Simulation summary

SnCu₂Pd₈ in #12
functional: r2SCAN
DOS at the Fermi level: 0.61 per eV per atom

Sr3Mg4Pd4 in Immm
functional: r2SCAN
DOS at the Fermi level: 0.40 per eV per atom

TiAg9 in C2/m
functional: r2SCAN
DOS at the Fermi level: 0.40 per eV per atom

Sn₃Pd₂Mg₈ in #65
functional: r2SCAN
DOS at the Fermi level: 0.29 per eV per atom

GaTa₄C₂As in #187
functional: r2SCAN
DOS at the Fermi level: 0.28 per eV per atom

Sn₃IrRh₂La₃ in #189
functional: r2SCAN
DOS at the Fermi level: 0.79 per eV per atom

Ni₇Ti in #187
functional: r2SCAN
DOS at the Fermi level: 1.48 per eV per atom

InIr₂Mg₈ in #8
functional: r2SCAN
DOS at the Fermi level: 0.36 per eV per atom